Calculated properties

hexagonal ordered Ta0.6Nb0.4N (P-6m2), neutral tantalum-on-niobium antisite defect, supercell size: 40 atoms by r2SCAN-L => density of electronic states g(E) within roughly 0.4 eV on either side of the Fermi level 0.082 states/eV per atom